{"compound": "Sc2TiCoPd8", "space_group": "P4/mmm", "method": "r2SCAN+Gutzwiller", "mass enhancement in the Gutzwiller approximation": 1.02}
{"compound": "WTc2Si", "space_group": "Fm-3m, no. 225", "system": "start: HSE06", "method": "G0W0@HSE06 with spin-orbit coupling", "classification margin from one-shot GW [eV]": 0.34, "signed inversion gap at the G0W0 level (negative when bands are inverted) [eV]": -1.79, "persistent inversion energy in the single-shot GW approximation [eV]": 0.00}
{"compound": "Nb3As", "space_group": "P42/n, no. 86", "method": "r²SCAN", "total magnetic moment per atom [μ_B/atom]": 0.00}
{"compound": "V2Tc8Mn6Ru8AlSi7", "space_group": "Fm-3m, no. 225", "method": "r²SCAN", "formation energy per atom [eV per atom]": -0.55}
{"compound": "rhombohedral K2Sn2O3", "method": "an optimally tuned hybrid with spin-orbit coupling", "calculated VBM–CBM gap [eV]": 2.37}
{"compound": "Zn3Bi", "space_group": "P-3, no. 147", "method": "r2SCAN+rVV10", "crystal density [g/cm^3]": 8.55, "E_hull (compound itself excluded from the hull) [meV per atom]": 8, "cohesive energy (E_coh) [eV per atom]": 1.89, "DOS at EF [per eV per atom]": 0.18}
{"compound": "RbAgPdSe2", "space_group": "P21/m", "method": "r2SCAN+rVV10", "V/N [Å3/atom]": 24.8}
{"compound": "AuAlWO6", "space_group": "C2/m, no. 12", "method": "r²SCAN", "V/N [Å3/atom]": 12.8}
{"compound": "Cr3Mn2", "space_group": "I4/mmm", "system": "(118) surface", "method": "r2SCAN+rVV10", "surface energy σ [J m⁻²]": 2.77}
{"compound": "bcc Fe", "method": "r²SCAN", "bulk modulus K [GPa]": 177, "experiment": "bulk modulus 168 GPa (bcc)"}
{"compound": "CuV12O30", "space_group": "C2/m, no. 12", "method": "r²SCAN", "V/N [Å3/atom]": 12.5}
{"compound": "NaTlRhMo2O3(PO4)3", "space_group": "P-1, no. 2", "method": "r2SCAN+U", "largest atom-resolved magnetic moment [μ_B]": 0.45, "μ_0M_s [T]": 0.00, "E(lowest non-FM order) − E(FM) [meV per magnetic atom]": -55}
{"compound": "Fe2Ru3Al", "space_group": "Cmmm, no. 65", "method": "r²SCAN", "bulk modulus K [GPa]": 232}
{"compound": "TiTaN3", "space_group": "Pcca, no. 54", "method": "r²SCAN", "V/N [Å3/atom]": 11.1}
{"compound": "Zn2SiO3Se", "space_group": "Pbcm", "method": "r2SCAN+rVV10", "total magnetic moment per atom [μ_B/atom]": 0.00}
{"compound": "BiGeTe3", "space_group": "R3m", "method": "r2SCAN+rVV10", "V/N [Å3/atom]": 30.8}
{"compound": "LiAgF4 (11-1) surface", "space_group": "C2/m, no. 12", "method": "r²SCAN", "surface energy σ [J m⁻²]": 0.20}
{"compound": "MgBe2AlP3", "space_group": "P63, no. 173", "method": "r²SCAN", "V/N [Å3/atom]": 16.2}
{"compound": "BaTeO2(SO4)", "space_group": "P21, no. 4", "method": "r2SCAN+rVV10", "calculated VBM–CBM gap [eV]": 3.17}
{"compound": "LiVCoGe", "space_group": "F-43m", "method": "r²SCAN", "formation energy per atom [eV per atom]": -0.20}
{"compound": "Ag4WTe4", "space_group": "P-1, no. 2", "method": "r2SCAN+rVV10", "formation energy per atom [eV per atom]": -0.05}
{"compound": "AuV3O6", "space_group": "P21, no. 4", "method": "r2SCAN+U", "crystal density [g/cm^3]": 5.92, "E_hull (compound itself excluded from the hull) [meV per atom]": 120, "DOS at EF [per eV per atom]": 0.09}
{"compound": "NbNiAs2", "space_group": "P63/mmc, no. 194", "system": "non-spin-polarized", "method": "r2SCAN+rVV10", "calculated VBM–CBM gap [eV]": 0.00}
{"compound": "AuTaSe", "space_group": "P21/m, no. 11", "system": "non-spin-polarized", "method": "r2SCAN+rVV10", "crystal density [g/cm^3]": 12.78, "cohesive energy (E_coh) [eV per atom]": 5.42, "DOS at EF [per eV per atom]": 0.472}